DFT results

When tetragonal PtGe3O8 (P-42_1m) is calculated with an optimally tuned hybrid (PBE-based), the ⟨r²⟩ − ⟨r⟩² of the Wannier function used for tuning is 0.77 Å².